Computed values

compound & space group & theory & result \\
\hline
hexagonal Y$_6$PtTe$_2$ & P$\bar{6}$2m, No. 189 & r²SCAN+rVV10 & mean Bader charge (Y) 1.13 e; mean Bader charge (Pt) -3.01 e; mean Bader charge (Te) -1.88 e \\
rock-salt holmium monoselenide & - & r²SCAN & mean Bader charge (Ho) 1.61 e; mean Bader charge (Se) -1.61 e \\
Sr2NiPd3Sb4 & P-4m2 & r²SCAN & mean Bader charge (Sr) 1.43 e; mean Bader charge (Ni) -0.21 e; mean Bader charge (Pd) -0.71 e; mean Bader charge (Sb) -0.13 e \\
orthorhombic La$_2$RhIr$_4$B$_4$ & Fmmm, No. 69 & r²SCAN & mean Bader charge (La) 1.59 e; mean Bader charge (Rh) -0.50 e; mean Bader charge (Ir) -0.64 e; mean Bader charge (B) -0.03 e \\
hexagonal Ti$_4$HgCdN$_2$ & P$\bar{6}$m2, No. 187 & r²SCAN & mean Bader charge (Ti) 1.45 e; mean Bader charge (Hg) -1.02 e; mean Bader charge (Cd) -0.81 e; mean Bader charge (N) -1.97 e \\
monoclinic NaAgPuCl$_5$ & C2/c, No. 15 & r²SCAN+U & mean Bader charge (Na) 0.90 e; mean Bader charge (Ag) 0.61 e; mean Bader charge (Pu) 2.07 e; mean Bader charge (Cl) -0.72 e \\
orthorhombic Y$_4$Zn$_5$Si$_6$ & Cmc2$_1$, No. 36 & r²SCAN & mean Bader charge (Y) 1.65 e; mean Bader charge (Zn) 0.03 e; mean Bader charge (Si) -1.13 e \\
hexagonal Ba$_2$Zn$_2$Sb$_2$O & P6$_3$/mmc, No. 194 & r²SCAN+rVV10 & mean Bader charge (Ba) 1.37 e; mean Bader charge (Zn) 0.46 e; mean Bader charge (Sb) -1.15 e; mean Bader charge (O) -1.36 e \\
orthorhombic VRhPt$_4$ & Cmc2$_1$, No. 36 & r²SCAN & mean Bader charge (V) 1.42 e; mean Bader charge (Rh) -0.05 e; mean Bader charge (Pt) -0.34 e \\
tetragonal V$_5$Mo$_4$Rh & P4/mmm, No. 123 & r²SCAN & mean Bader charge (V) 0.74 e; mean Bader charge (Mo) -0.63 e; mean Bader charge (Rh) -1.20 e \\
tetragonal CdBeS$_2$ & P$\bar{4}$m2, No. 115 & r²SCAN & mean Bader charge (Cd) 0.91 e; mean Bader charge (Be) 1.68 e; mean Bader charge (S) -1.29 e \\
orthorhombic FrCeAgS$_3$ & Cmcm, No. 63 & r²SCAN+rVV10 & mean Bader charge (Fr) 0.83 e; mean Bader charge (Ag) 0.30 e; mean Bader charge (Ce) 1.94 e; mean Bader charge (S) -1.02 e \\
TaRhCu & Imm2 & r²SCAN & mean Bader charge (Ta) 1.23 e; mean Bader charge (Rh) -0.93 e; mean Bader charge (Cu) -0.30 e \\
trigonal EuBe$_2$P$_2$ & P$\bar{3}$m1, No. 164 & r²SCAN & mean Bader charge (Eu) 1.34 e; mean Bader charge (Be) 1.60 e; mean Bader charge (P) -2.27 e \\
orthorhombic NbVO$_4$ & Cmm2, No. 35 & r²SCAN+U & mean Bader charge (Nb) 2.86 e; mean Bader charge (V) 2.03 e; mean Bader charge (O) -1.22 e \\
Ag2ZnGeS4 & Pmn21 & r²SCAN & mean Bader charge (Ag) 0.45 e; mean Bader charge (Zn) 0.98 e; mean Bader charge (Ge) 1.43 e; mean Bader charge (S) -0.83 e \\